Simulation summary

Q: What does HSE03 give for a free-standing 2D crystal of GeTe (both in-plane lattice constants changed by -0.5%)?
A: The ionisation energy is 4.03 eV.